First-principles data

According to DFT-r2SCAN, La2PdZn4Al3 in P-4m2, tetragonal has an absorptive part of the interband relative permittivity at 3 eV of 11 and an absorptive part of the interband relative permittivity at 5 eV of 7.9. At the DFT-r2SCAN level, Cs2H6TeO6Cl2 in P2_1/c, monoclinic shows a principal EFG component Vzz at the Cs site of 4.18 ×10²¹ V/m², a quadrupole asymmetry parameter for cesium of 0.69, a Cs quadrupolar coupling magnitude of 0.347 MHz, a highest nuclear quadrupole resonance frequency of cesium of 0.071 MHz, a principal EFG component Vzz at the Te site of -5.10 ×10²¹ V/m² and a quadrupole asymmetry parameter for tellurium of 0.53. At the DFT-r2SCAN level, LaPd4Sb2 in P4_2/mnm, tetragonal shows an atomic volume of 20.0 A^3/atom. At the DFT-r2SCAN level, (NH4)2In2B2P4O16(OH)2 in P-1, triclinic shows an average QTAIM charge of N of -1.18 e, an average QTAIM charge of H of 0.53 e, an average QTAIM charge of In of 2.14 e, an average QTAIM charge of B of 2.46 e, an average QTAIM charge of P of 3.90 e and an average QTAIM charge of O of -1.54 e. According to r2SCAN+U, CdMnTeO6 in P-31c, trigonal has a formation energy from the elements of -1.53 eV/atom. According to DFT-r2SCAN, Na3LiTeO5 in P-1, triclinic has a minimum tellurium–oxygen bond distance d_min of 1.87 angstrom, a minimum lithium–oxygen bond distance d_min of 2.01 angstrom and a minimum sodium–oxygen bond distance d_min of 2.25 angstrom. According to r2SCAN+rVV10, Cs2Hg2NpSe5 in P2/c, monoclinic has a 5p-projected electron count per Cs site in the occupied bands of 6.0, a mean energy of the filled cesium 5p states measured from the valence band edge of -8.13 eV, a 5d-projected electron count per Hg site in the occupied bands of 9.9, a mean energy of the filled mercury 5d states measured from the valence band edge of -6.47 eV, a 6d-projected electron count per Np site in the occupied bands of 2.3 and a 5f-projected electron count per Np site in the occupied bands of 4.0. At the DFT-r2SCAN level, ZrCuAl in P-62m, hexagonal shows a 4d-projected electron count per Zr site in the occupied bands of 3.1, a band center ε_4d − EF of occupied Zr states of -2.08 eV, a 3d-projected electron count per Cu site in the occupied bands of 9.6, a band center ε_3d − EF of occupied Cu states of -3.85 eV, a 3p-projected electron count per Al site in the occupied bands of 2.6 and a band center ε_3p − EF of occupied Al states of -3.07 eV. At the DFT-r2SCAN level, Sc3Sb2Se in Immm shows a second-order elastic constant C44 of 32.9 GPa, a second-order elastic constant C55 of 71.2 GPa and a second-order elastic constant C66 of 35.0 GPa. According to DFT-r2SCAN, FeNi4Pt3 in Immm, orthorhombic has an average Bader volume of Fe of 9.4 Å³, an average Bader volume of Ni of 10.4 Å³ and an average Bader volume of Pt of 16.8 Å³. At the DFT-r2SCAN level, Y4PdPt3 in Pm, monoclinic shows a second-order elastic constant C46 of -0.3 GPa. According to DFT-r2SCAN, La3B2N5 in P2_1/c, monoclinic has a me* of 1.10 m_0.